- BP (F-43m, cubic), tensile axis ∥ [100], all other σ_ij = 0: r2SCAN meta-GGA (remark: not checked against measurements; in r2SCAN an instability sets in before the peak) engineering tensile strain at the peak stress 35 %
- ZB AsGa, Ga antisite on the As site paired with an As-site vacancy, net magnetization 1 μB (q = 0), 0 μB (q = -1), metastable geometry for q = -1: DD-r2SCAN + one-dimensional multiphonon theory with HSE06 coupling (remark: other routes probably dominate; such values missed their lab check badly, and real capture can be far faster) direct multiphonon capture cross-section at 300 K (electron capture at charge 0) 2.1e-22 cm²